{"compound": "Hf3CN2", "space_group": "C2/m", "system": "B substituting for C, 1 in 5", "method": "DFT (PBEsol)", "substitution energy [eV]": 0.8}